## alpha-gallium sesquioxide, substitutional boron on the gallium site, charge state +4, B relaxed off-center
DFT-HSE06 results
remark: rough, as an atom is too loosely held to be harmonic
B–O stretching force constant for the nearest O among the neighbors of B and of its initial site: 21.2 eV/Å²
B–O stretching force constant for the 2nd nearest O atom among the neighbors of B and of its initial site: 13.7 eV/Å²
radial force constant for the 3rd shortest B–O contact (counting O atoms neighbouring B or its unrelaxed site): 12.2 eV/Å²
stretching constant k(B–O) for the 4th nearest O among atoms neighboring B or its starting site: 1.2 eV/Å²
B–Ga stretching force constant for the nearest Ga among the neighbors of B and of its initial site: 6.8 eV/Å²
radial force constant for the 5th to 6th shortest B–O contacts (counting O atoms neighbouring B or its unrelaxed site): 1.3 eV/Å²